With PBEsol on rescaled r2SCAN geometries, we obtain for a freestanding [100]-oriented nanowire, 0.48 nm in diameter, of cubic purple plague (space group Fm3̄m) (6-atom Al₄Au₂ repeat unit) (remark: not checked against measurements) an E − E_bulk per atom at 0 K of 1.393 eV per atom and an energy relative to bulk, normalised to the nominal surface area (T = 0 K) of 1.48 J m-2.